Cs6IBr5 (C2/m)
functional: r²SCAN+rVV10
E_f: -2.0 eV per atom